## Ti in P63/mmc, free-standing 5.1 nm thick (0001) film, 22 atomic layers
r²SCAN results
remark: this method missed its lab check on elements' work functions; magnetic here, unlike the bulk, perhaps spuriously
Φ: 3.99 eV

## OH/H-terminated GaN(10-10) (OH on every top Ga, H on every top N) with 2.0 OH nm⁻² exchanged for Br, A = 0.99 nm² per surface cell
HSE06//r2SCAN+rVV10 results
valence-band maximum (VBM) of the upper half-slab on the absolute vacuum scale: -7.58 eV
CBM of the slab's upper half vs. vacuum: -3.74 eV

## monoclinic HfO2 in P21/c, S on O's site next to interstitial H, on the O site with 3 Hf neighbours at a mean 2.08 Å, net spin 1 μB at charge 0 and 0 μB at charge -1
DD-r2SCAN results
remark: one charge is never the lowest (negative U); such values missed their lab check
E(q = 0, Req of q = -1) − E(q = 0, Req of q = 0): 1.57 eV
Huang–Rhys S of the final charge state 0 after a vertical transition at the geometry of charge state -1: 53
effective phonon energy at charge 0, 0/-1 configuration coordinate: 26 meV
E(q = -1, Req of q = 0) − E(q = -1, Req of q = -1): 1.96 eV
Huang–Rhys S of the final charge state -1 after a vertical transition at the geometry of charge state 0: 62
effective phonon energy at charge -1, 0/-1 configuration coordinate: 29 meV

## C substituting for O near the a-Al2O3/a-InGa3Zn2O8 interface, 1.0 Å into the a-InGa3Zn2O8 from interface 1
HSE06 results
remark: one site in one model; a metastable level; the glass itself may hold the carrier; includes a wider rearrangement of the stack; this method missed its lab check
+3/+2 trap level above the valence band edge of amorphous InGa3Zn2O8: 2.81 eV

## Cp adsorbed on Si-terminated NiSi2(111) precovered with 7.8 O per nm², 1.15 nm² cell
rev-vdW-DF2 results
remark: the layer has a lower arrangement that the search missed; the search may have missed a lower arrangement of the layer; may include a further rebuilding of the surface
smallest bond length between C of the adsorbate and Si of the surface: 1.94 Å
smallest bond length between C of the adsorbate and Ni of the surface: 2.11 Å
maximum C-C bond length within the adsorbate: 1.54 Å

## amorphous In-Ga-Zn oxide (In:Ga:Zn = 2:3:1), O atom (bonded to 1 Ga and 2 Zn; 3.19 Å from the defect) at interstitial H (charge -1; as H on metal; nearest metals In at 2.0 Å, In at 2.0 Å, Ga at 2.6 Å, Zn at 3.2 Å and In at 3.3 Å)
r²SCAN results
remark: such values missed their lab check; a learned potential made the glass; usually not the lowest form at this charge
oxygen-17 quadrupolar coupling C_Q: 5.58 MHz
EFG asymmetry parameter η: 0.60

## hydroxylated α-cristobalite SiO2(101) (single silanols, 4.9 OH/nm²), gain peak (mostly the O-H stretch of weakly hydrogen-bonded OH bonded to Si) in the infrared difference spectrum (after less before, reacting groups only, field normal to the surface, 20 cm-1 line width) of the step O-Ru(C5H5)* + HCOOH → O-Ru(O2CH)* + CpH (earlier: RuCp2 binds at O-H and loses Cp as CpH), A_cell = 1.6 nm²
r2SCAN+rVV10 results
remark: such values missed their lab check in r2SCAN+rVV10; the product may have lower forms
band position (harmonic approximation): 3737 cm^-1

## gas-phase ion-pair formation e⁻ + NbCl4(NHMe) → NbCl4⁻ + NHMe⁺ (rearranged) + e⁻
CCSD(T)//ωB97X-D3(BJ) results
remark: not checked against measurements; some of this molecule's thresholds have a large triples correction
thermodynamic energy threshold E_thr at 0 K: 6.16 eV

## Ge(100)-(2×1), with one H on each dimer atom, etch step (*Ge)2(*GeH)Ge• + COF2(g) → (*Ge)2(*GeH)GeF + COF(g) (the dangling bond taking F from COF2), 1.28 nm² cell
HSE06-D3(BJ)//r2SCAN+rVV10 with a ωB97M-V cluster correction results
remark: r2SCAN+rVV10 missed its lab check on barriers; semilocal DFT tends to lower or remove radicals' barriers
forward barrier from the adsorbed state: 1.65 eV
transition state energy ETS referenced to the free reactants: 1.43 eV
activation energy of the reverse reaction starting from the adsorbed products: 1.20 eV
maximum energy increase from any state to any later state along the reaction path, counting desorption: 1.65 eV

## hexagonal Co in P6_3/mmc, relaxed (0001)[1-100] shear, constant hydrostatic P = 8 GPa, stress and strain measured from the pressurized state
PBEsol results
lowest vibrational frequency of a small supercell strained 8.8% in shear (rigid translations removed, imaginary shown as negative): 1.81 THz

## SiH2Cl2* → SiHCl2* + H* over RuSi(110) in the CsCl structure type, Ru/Si-terminated, carrying 6.2 CO/nm², lateral cell area: 0.97 nm²
rev-vdW-DF2 results
remark: not checked against measurements
reaction energy at infinite separation of the adsorbed species: -0.30 eV

## isolated slab with 6 metal-atom layers built from bulk P21/c Hf0.5Zr0.5O2 in the (-111) orientation, Hf and Zr in alternate planes, with 2 H2O taken up on each face, doped with 1 Si for Hf per 44 Å² cell, dopants in the second cation layer at the face with the higher vacuum level before doping
r2SCAN+rVV10 results
remark: not checked against measurements; sensitive to the arrangement of H
vacuum-level shift on doping at the face where the level was initially higher minus that at the face where it was initially lower: -0.67 eV

## SiFI3/HfSi(210) (Si termination, lattice parameters b < c < a)
detailed balance with unit sticking on r2SCAN+rVV10//rev-vdW-DF2 results
remark: the same calculation in rev-vdW-DF2 missed its lab check on binding energies; an adsorbate has partly split; some starts fell apart, so it may be short-lived
log₁₀ of the desorption rate coefficient in s⁻¹ at 200 °C: -10.8
log₁₀ of the desorption rate coefficient in s⁻¹ at 300 °C: -6.1
log₁₀ of the desorption rate coefficient in s⁻¹ at 400 °C: -2.8

## clean (110) surface of In0.5Ga0.5As, surface As atom (bonded to Ga and 2 In, and to Si of the adsorbate; 0.5 Å below the adsorbate-free surface's top heavy atom) beside reacted Si2Cl6 (split into Cl5Si2 (on As) and Cl (on Ga)), surface coverage 0.69 nm⁻²
r2SCAN ΔSCF on r2SCAN+rVV10 geometries results
remark: its lab check passed, but had no case like this; the alloy is an ordered stand-in; other products may be lower
As 3d5/2 chemical shift referenced to the substrate's own As 3d5/2 line: 0.46 eV
initial-state term of ΔEB(As 3d5/2) relative to the substrate line: 0.21 eV
As 3d5/2 final-state shift vs. the substrate line: 0.25 eV

## β-Si3N4(0001) with 6.0 NH2 and 6.0 NH per nm², reaction N-WCl4* + NH3 + NH3 → N-WCl3(NH2)* + NH3·HCl (co-reactant's ligand exchange; following N-H* + WCl5 → N-WCl4* + HCl; the grafted W is bonded to one N of the surface; one surface proton has also moved), 1.50 nm² cell
transition-state theory on r2SCAN+rVV10 results
remark: this method missed its lab check on barriers; the products lie above the transition state
log10 of the surface reaction rate constant in s⁻¹, starting from the adsorbed state, at 100 °C: -2.8
log10 of the surface reaction rate constant in s⁻¹, starting from the adsorbed state, at 200 °C: 0.4
log10 of the surface reaction rate constant in s⁻¹, starting from the adsorbed state, at 300 °C: 2.4
log10 of the surface reaction rate constant in s⁻¹, starting from the adsorbed state, at 400 °C: 3.9

## clean InAs(110), reaction P (adatom) + As (top layer) → P (top layer) + As (adatom) (incorporation of an adatom), 1.57 nm² cell
RPBE//r2SCAN+rVV10 results
remark: not checked against measurements
incorporation energy, with negative values meaning that incorporation is favored: -0.04 eV

## [GeCl2(H2O)](aq), singlet trigonal-pyramidal species
B3LYP-D4/C-PCM with 12 explicit outer waters results
average Ge–Cl bond length: 2.369 Å
mean germanium–oxygen distance for inner-sphere water ligands: 1.986 Å
number of H-bonds donated to outer-shell waters: 2
total number of HBs accepted from the outer solvating waters: 3

## amorphous oxide of In and Zn in the atomic ratio 5:1, In atom (bonded to 6 O; 2.68 Å from the defect) at an O vacancy holding one H (charge -1; as H on metal; the missing O was bonded to 4 In; nearest metals In at 2.0 Å, In at 2.2 Å, In at 2.3 Å, In at 2.4 Å and Zn at 3.3 Å)
LAK on r2SCAN geometries results
remark: such values missed their lab check, which had only other elements; a learned potential made the glass; it may ionize in a larger cell; metals trap two of the electrons, and in HSE06 such forms are almost never as stable as charge +1
nuclear quadrupole interaction constant C_Q(¹¹⁵In): -66 MHz

## Ru(CH2CHCHCH2)(CO)3 (g) + 4 HCHO (g) = Ru (s) + 2 C2H2 (g) + 7 CO (g) + 5 H2 (g)
rev-vdW-DF2 results
remark: this method missed its lab check, putting depositions too far uphill
ΔE_rxn (electronic): 8.67 eV
reaction Gibbs energy at 200 °C with all gaseous species at partial pressures of 1 bar: 1.58 eV
reaction Gibbs energy at 300 °C with all gaseous species at partial pressures of 1 bar: 0.35 eV
reaction Gibbs energy at 400 °C with all gaseous species at partial pressures of 1 bar: -0.88 eV

## amorphous-phase In2O3, O atom (bonded to 3 In; 2.27 Å from the defect) at interstitial H (charge -1; as a hydroxyl; nearest metals In at 2.5 Å, In at 2.7 Å, In at 2.9 Å, In at 2.9 Å and In at 3.1 Å)
LAK on r2SCAN geometries results
remark: such values missed their lab check; a learned potential made the glass; the structure isn't a minimum in HSE06; it may ionize in a larger cell; metals trap two of the electrons, and in HSE06 such forms are almost never as stable as charge +1
oxygen-17 quadrupolar coupling C_Q: 4.52 MHz

## amorphous oxide of Ga and Zn in the atomic ratio 2:1, O atom (neighbours Ga at 1.86 Å (which has 5 O), Ga at 1.87 Å (4 O), Zn at 1.94 Å (3 O); 2.48 Å from the defect) at an O vacancy with one H 2.8 Å away (charge -1; as H on metal; the missing O was bonded to 2 Ga and 1 Zn; the metals nearest to the vacant site are Ga at 1.5 Å, Ga at 1.5 Å, Zn at 2.6 Å, Ga at 3.5 Å and Zn at 3.5 Å)
r²SCAN results
remark: not checked against measurements; a learned potential made the glass; metals trap two of the electrons; without the cell's charged background, about 0.2 eV higher per unit of positive charge; with the core hole its sign may differ
initial-state contribution to the O 1s binding energy shift from the average over O atoms in the defect-free film: -0.77 eV
initial-state O 1s core-level binding energy shift relative to the same atom in the defect-free structure: -0.86 eV

## interstitial O at the Σ5 (310)[001] symmetric tilt grain boundary in diamond-cubic Si, charge 0, one solute atom per 0.94 nm²
DD-PBE0 results
remark: not checked against measurements
impurity segregation energy at the preferred site with respect to an interstitial position in bulk Si (negative = exothermic): -0.53 eV

## amorphous SiOCN with 11% H (modelled as Si40O40N18C10H14), reaction Si-O + HBr → Si-Br + H-O of one molecule with one Si-O bond, at one 1.62 Å bond picked as typical, with the attacked Si bonded to 3 O and 1 N, and the leaving O to 2 Si at an angle of 120° to the bond
r2SCAN+rVV10 results
remark: barely checked against measurements; the glass is a bond-switching model; probably about 0.2 eV too low, to judge by coupled cluster on molecules; the highest of 2 saddles; the attacked bond doesn't fully break; the search may have missed a lower form
relative TS energy ΔETS (w.r.t. the gas-phase reactant and guest-free glass): 2.46 eV
transition-state energy above the molecule's lowest state beside the bond: 2.93 eV

## ZB GaAs, complex of a hydrogen interstitial defect and a substitutional magnesium impurity at the gallium site (H_i–Mg_Ga), charge -1, spin 1/2, about Cs symmetry, nucleus: Ga with 4 As at 2.44 to 2.46 Å, 7.95 Å from the atom with the most spin
HSE06 results
remark: this charge is never the stable one; not fully relaxed; the isotropic part lacks core polarization
smallest-magnitude principal value of the ⁶⁹Ga hyperfine tensor: 167 MHz
intermediate-magnitude principal value of the ⁶⁹Ga hyperfine tensor: 169 MHz
gallium-69 hyperfine parameter along the principal axis of strongest coupling: 185 MHz

## amorphous multicomponent oxide with In, Ga and Zn cations in a mole ratio of 1:1:2, Zn atom (bonded to 4 O; 3.31 Å from the defect) at an O vacancy with one H 3.4 Å away (charge -1; as H on metal; the missing O was bonded to 1 Ga and 3 Zn; the metals nearest to the vacant site are Zn at 1.5 Å, Ga at 1.6 Å, Zn at 2.8 Å, Zn at 3.3 Å and Zn at 3.4 Å)
r²SCAN results
remark: not checked against measurements; a learned potential made the glass; metals trap two of the electrons, and in HSE06 such forms are almost never as stable as charge +1; without the cell's charged background, about 0.2 eV higher per unit of positive charge; with the core hole its sign may differ
initial-state contribution to the Zn 1s binding energy shift from the average over Zn atoms in the defect-free film: 0.05 eV
initial-state Zn 1s core-level binding energy shift relative to the same atom in the defect-free structure: 0.09 eV

## amorphous multicomponent oxide with In, Ga and Zn cations in a mole ratio of 3:1:1, O atom (bonded to 1 In and 2 Ga; 3.79 Å from the defect) at interstitial H (charge +1; as a hydroxyl; nearest metals Zn at 2.3 Å, Zn at 2.5 Å, In at 2.6 Å, In at 2.8 Å and In at 2.8 Å)
r²SCAN results
remark: such values missed their lab check; a learned potential made the glass; includes a lasting rearrangement of the glass
oxygen-17 quadrupolar coupling C_Q: 5.45 MHz
EFG asymmetry parameter η: 0.82

## MoS2, recoiling S atom, 2H polytype, bonded to 3 Mo, 150-atom cell at 0 K, at r2SCAN+rVV10's lattice, kicked about 3° off [0001], 47° from pointing at a bonded neighbour, on a line that passes 0.2 Å from the S atom 3.1 Å ahead
r2SCAN molecular dynamics results
remark: not checked against measurements
stored energy of the relaxed damage for a recoil energy of 32.6 eV: 6.79 eV
stored energy of the relaxed damage for a recoil energy of 35.7 eV: 5.98 eV

## reaction Ni(dmap)2(g) + 2 Al(CH3)3(g) + H2(g) → Ni(s) + 2 Al(dmap)(CH3)2(g) + 2 CH4(g), dmap: 1-dimethylamino-2-propoxide
RPBE//rev-vdW-DF2 results
remark: this method missed its lab check, putting depositions too far uphill
ΔE_rxn (electronic): -5.18 eV
reaction Gibbs energy at 200 °C with all gaseous species at partial pressures of 1 bar: -4.70 eV
reaction Gibbs energy at 300 °C with all gaseous species at partial pressures of 1 bar: -4.65 eV
reaction Gibbs energy at 400 °C with all gaseous species at partial pressures of 1 bar: -4.59 eV

## Si diffusion along the coincidence interface of Cu(111) with bcc Ta(110), matched at 14:10 surface cells, rotated by 10.2°, Ta strained by 3.1% and -2.7%
RPBE results
remark: the same calculation in r2SCAN missed its lab check; an idealized interface; may depend on the cell's width
migration energy of the Si–vacancy pair on Cu sites along [-101]: 0.90 eV
migration energy of the Si–vacancy pair on Cu sites along [1-21]: 0.90 eV

## amorphous multicomponent oxide with In, Ga and Zn cations in a mole ratio of 1:3:6, O atom (bonded to 1 In and 2 Zn; to 1 In, 1 Ga and 2 Zn without the defect; 3.18 Å from the defect) at interstitial H (charge -1; as H on metal; nearest metals Zn at 1.6 Å, Zn at 1.8 Å, Zn at 2.6 Å, Ga at 2.9 Å and Ga at 3.4 Å)
HSE06 on r2SCAN geometries results
remark: such values missed their lab check; a learned potential made the glass; usually not the lowest form at this charge; includes a lasting rearrangement of the glass
oxygen-17 quadrupolar coupling C_Q: -2.96 MHz

## EtSH adsorbed on InP(100)-(2×2), ending in P dimers with one H each, coverage 0.72 per nm², intact
r2SCAN+rVV10 results
net charge of the adsorbed species by Bader partitioning: 0.00 e
adsorbate-induced shift of the vacuum level: -0.31 eV

## rhombohedral Sb2Te3, substitutional palladium impurity at the antimony site (Pd_Sb)
r2SCAN+rVV10 with HSE06 band edges results
remark: an unsure finite-size correction; spin-orbit coupling matters here, and is left out; less sure for a partly filled d or f shell; a charge may not be stable; a lower state may be missing; this method missed its lab check
(−1/−3) CTL above the VBM: 0.26 eV
(−1/−3) CTL below the CBM: 0.17 eV